DFT results

Ag3O2 [Immm], wavelength: 633, thickness: 10
functional: PBEsol, from the optical spectrum
plasma energy of the free electrons: 3.03 eV